Calculated properties

According to r²SCAN, KLi4Ag3Cl12 (space group Im-3) has a formation energy of -1.29 eV/atom.